Simulation summary

With r²SCAN, we obtain for IrRhPt4Al4 (space group C2/m, No. 12) a density ρ of 13.04 g/cm3, a mean nearest-neighbor separation of 2.512 angstrom, a unit-cell parameter a of 12.53 angstrom, a cell length b of 4.107 angstrom, a c-axis length of 7.113 angstrom and a lattice angle β of the conventional cell of 124.6 degrees.